Crystal, Space group, Method, Remark, ΔE_mix vs. P4mm Rh2Ni2AsP and P4mm Pd2Ni2AsP [meV/atom]
Ni2RhPdAsP, P4mm, RPA@r²SCAN, doubtful: it includes the strain energy of another functional's geometry, -1.798